r²SCAN+rVV10 gives orthorhombic BeCdS2 (space group #33) an E_f of -1.0 eV per atom.
Boltzmann equation in the hybrid HSE06 predicts that trigonal VMg2O3 (space group #164) (remark: without scattering by spins) has a lattice thermal conductivity anisotropy ratio κ_max/κ_min at 300 K (BTE, HSE06) of 1.35, a min. principal κL (300 K, BTE, HSE06) of 23.77 W m-1 K-1, an average κL at 300 K (HSE06, BTE) of 29.33 W m-1 K-1 and a HSE06 mean lattice thermal conductivity κ_lat at 300 K including boundary scattering in 50 nm grains of 16.2 W m-1 K-1.
linear response in r²SCAN predicts that Sc3Se4 (space group Cmmm) has a λ of 0.23.
r2SCAN gives orthorhombic Hf3O3N2 (space group #63) a κ_lat along the a axis at 300 K from the phonon Boltzmann equation in r2SCAN of 16.48 W m-1 K-1, a κph(300 K) parallel to b from the Peierls–Boltzmann equation at the r²SCAN level of 12.36 W m-1 K-1, a κph ∥ c (300 K, BTE, r2SCAN) of 17.56 W m-1 K-1, a Λ at κ_cum/κL = 0.5 (r2SCAN phonon BTE, 300 K) of 102.0 nm, a Tr(κL)/3 of the isotopically pure material at 300 K (BTE, r2SCAN functional) of 15.53 W m-1 K-1 and a r2SCAN BTE 4ph share of heat-carrying phonon scattering at T = 300 K of 5.0 %.
r2SCAN gives Ti4GeN3 (space group P63/mmc) a minimum over directions of the r2SCAN phonon-limited resistivity ρ at 300 K of 30.17 micro-ohm cm.
r²SCAN+rVV10 predicts that monoclinic Ge5Se6 (space group #12) has a modulus of rigidity (G) of 26 GPa and a Young's modulus of elasticity of 67 GPa.
r2SCAN predicts that Sc5OsZn4 (space group R-3m) has an atomic volume of 18 A^3/atom.
an index that was given by hand predicts that rhombohedral Ir4MgTm3 (space group #166) (gap: HSE06) (remark: with an index that was given by hand) has a mask-induced best-focus difference between two pitches of 5.6 nm, a thickness needed to block 193 nm light to OD 3 of 55 nm, a photomask dense-line image contrast of 96.2 %, a n_film(193 nm) of 1.94 and an optical constant k of the film at 193 nm of 1.94.
r²SCAN+U gives rhombohedral MoMgF6 (space group #148) a modulus of rigidity (G) of 26 GPa and a Young's modulus of elasticity of 55 GPa.
r2SCAN predicts that trigonal Mn8H5 (space group #164) has an E_f of 0.0 eV per atom.
r2SCAN predicts that rhombohedral Sn3Na8 (space group #166) has an incompressibility of 19 GPa.
Boltzmann transport with scattering in proportion to the density of states (r²SCAN's bands fitted to HSE06's, with spin-orbit coupling) predicts that Cu2MgIn2S5 (space group Cm) (temperature: 600, bands: hse06, doping: 19) has an n-type Seebeck coefficient S (10¹⁹ cm⁻³, 600 K, DOS-proportional scattering) of -134 μV K⁻¹ and a thermoelectric power for 10¹⁹ holes/cm³ at 600 K in the DOS scattering model of 372 μV K⁻¹.